Computed values

DFT-HSE06 run on Ta2Hf2Sr2O11 (P21/c, monoclinic) finished: atomic volume = 13 A^3/atom
DFT-PBE run on Nb4Ir7Si6 (Im-3m), no spin finished: computed Eg = 0.0 eV
DFT-PBE run on CaUTe2 (P4/mmm) finished: maximum local magnetic moment = 2.85 μB, magnetisation μ0M = 0.00 T, unsigned degree of spin polarisation at EF = 0.0 %, energetic preference for ferromagnetism over the lowest-lying alternative ordering = -5.8 meV per magnetic atom
DD-r2SCANH with spin-orbit coupling run on SrP (P-62m) finished: offset of the lowest direct gap above the band gap computed with DD-r²SCANH = 0.74 eV
DFT-r2SCAN run on Cu2ZrMg (Fm-3m, cubic) finished: heat of formation = -0.2 eV/atom
DFT-r2SCAN run on LaZnGa (P63/mmc) finished: atomic volume = 23 A^3/atom
r2SCAN+rVV10 run on ordered WTe1.5S0.5 (R3m, rhombohedral) finished: atomic volume = 24 A^3/atom
r2SCAN+rVV10 run on BiCs2Fr (Fm-3m, cubic) finished: crystallographic density Dx = 5.78 g/cc, E_compound − E_competing phases = -4 meV/atom
DFT-r2SCAN run on Pd2LaAs2 (I4/mmm, tetragonal) finished: magnetization M = 0.0 μ_B/atom
r2SCAN+rVV10 run on Rb2Te (rubidium telluride) (P63/m, hexagonal) finished: heat of formation = -1.1 eV/atom
DFT-r2SCAN run on LiSrH3 (strontium lithium hydride) (P63/mmc, hexagonal) finished: computed Eg = 2.9 eV
r2SCAN+U run on MnV2F6 (P42/mnm) finished: magnetization M = 0.1 μ_B/atom
DFT-HSE06 run on Na2SiB3 (R-3m) finished: computed Eg = 1.6 eV
DFT-HSE06 run on CsSrCl3 (cesium strontium chloride) (Cmcm, orthorhombic) finished: computed direct band gap = 6.67 eV
DFT-PBE run on Zn2Eu2P3 (C2/m, monoclinic) finished: crystallographic density Dx = 6.03 g/cc, E_compound − E_competing phases = -3 meV/atom, cohesive energy of the solid = 3.24 eV/atom, N(EF) = 0.24 per eV per atom
DFT-r2SCAN run on Na3MnCO3As (P21, monoclinic) finished: heat of formation = -1.4 eV/atom